AlF3 adsorbed on the Mo(111) surface by detailed balance with unit sticking on r2SCAN+rVV10//rev-vdW-DF2 (remark: the same calculation in rev-vdW-DF2 missed its lab check on binding energies) → desorption rate constant at 200 °C, log10(k/s⁻¹) -23.0, desorption rate constant at 300 °C, log10(k/s⁻¹) -16.0, desorption rate constant at 400 °C, log10(k/s⁻¹) -11.2